Calculated properties

| Formula | Space group | measured | Method | Result |
|---|---|---|---|---|
| CdIn2Se4 | P-42m | - | r²SCAN+rVV10 | largest principal effective mass of holes 1.24 m_0; energy separation to the next band at the valence band maximum 0.31 eV; smallest vertical gap to the next band up among states near the conduction band edge 1.34 eV; smallest separation ΔE_min to the next band for near-edge hole states 0.00 eV; mean effective mass m* of the heavier charge carrier 0.93 m_0; electron vs. hole anisotropy contrast 1.6 |
| Sr₂ScIn₃O₈ | Pmn2₁ | - | DFT-r2SCAN | largest principal effective mass of holes 7.03 m_0; energy separation to the next band at the valence band maximum 0.11 eV; smallest vertical gap to the next band up among states near the conduction band edge 1.03 eV; smallest separation ΔE_min to the next band for near-edge hole states 0.00 eV; splitting between the spin-up and spin-down conduction band minima 0.00 eV; abs(Ev↑ − Ev↓) 0.00 eV |
| Rb₂ZrO₃ | Cmc2₁ | - | DFT-r2SCAN | largest principal effective mass of holes 38.11 m_0; energy separation to the next band at the valence band maximum 0.04 eV; smallest vertical gap to the next band up among states near the conduction band edge 1.63 eV; smallest separation ΔE_min to the next band for near-edge hole states 0.00 eV |
| ZrI2 | R3m | - | DFT-r2SCAN | largest principal effective mass of holes 38.34 m_0; energy separation to the next band at the valence band maximum 3.00 eV; smallest vertical gap to the next band up among states near the conduction band edge 0.78 eV; smallest separation ΔE_min to the next band for near-edge hole states 3.00 eV; direction-averaged effective mass of electrons or holes, whichever is heavier (r2SCAN) 0.62 m_0; contrast between the preferred directions of electrons and holes with the r2SCAN functional 12.1 |
| PbSnI₄ | Pmc2₁ | - | DFT-r2SCAN | largest principal effective mass of holes 1.77 m_0; energy separation to the next band at the valence band maximum 0.73 eV; smallest vertical gap to the next band up among states near the conduction band edge 0.03 eV; smallest separation ΔE_min to the next band for near-edge hole states 0.12 eV; splitting between the spin-up and spin-down conduction band minima 0.00 eV; abs(Ev↑ − Ev↓) 0.00 eV |
| GaSe | P2/m | GaSe (phase not stated): hole mass 0.5 m_e (density-of-states, approximate value, p-type, Hall constant) | r²SCAN+rVV10 | largest principal effective mass of holes 2.03 m_0; energy separation to the next band at the valence band maximum 0.96 eV; smallest vertical gap to the next band up among states near the conduction band edge 0.54 eV; smallest separation ΔE_min to the next band for near-edge hole states 0.23 eV; hole effective mass averaged in the layer plane 1.29 m_0 |
| GaTeI | Pmn21 | - | r²SCAN+rVV10 | largest principal effective mass of holes 36.56 m_0; energy separation to the next band at the valence band maximum 0.20 eV; smallest vertical gap to the next band up among states near the conduction band edge 0.00 eV; smallest separation ΔE_min to the next band for near-edge hole states 0.14 eV; mean conduction-band effective mass parallel to the layers 0.29 m_0 |
| Pb₂YTaO₆ | Fm-3m | - | DFT-r2SCAN | largest principal effective mass of holes 1.90 m_0; energy separation to the next band at the valence band maximum 0.04 eV; smallest vertical gap to the next band up among states near the conduction band edge 1.59 eV; smallest separation ΔE_min to the next band for near-edge hole states 0.00 eV |